Calculated properties

crystal  system  method  remark  Mo 3d5/2 BE (vs. E<sub>F</sub>, one-point calibration to experiment) [eV]  Mo 3d5/2 BE shift from the substrate signal [eV]
clean Mo(110)  surface Mo atom (bonded to 10 Mo, and to Cl and Al of the adsorbate; 0.1 Å above the adsorbate-free surface's top heavy atom; one of 2 alike) beside reacted AlMeCl2 (split into CH3Al (on Mo) and 2 × Cl (on Mo)), at a coverage of 0.89/nm²  PBEsol ΔSCF on r2SCAN+rVV10 geometries  its lab check passed, but had no case like this; other products may be lower  227.68  -0.22